Computed values

At the PBEsol level, LiBGeO4 in I-4 (at 6 GPa) shows a lattice parameter along the a axis of 4.426 Å, a unit-cell edge length c of 6.774 Å, a mass density of 3.863 g/cm³, an average nearest-neighbour interatomic distance of 1.573 Å, a shortest B–X distance (X in the first shell) of 1.467 Å and a longest B–X distance (X = first-shell neighbor) of 1.467 Å. In experiments on LiBGeO4 (I-4) at ambient pressure, a = 4.501, c = 6.898 Å.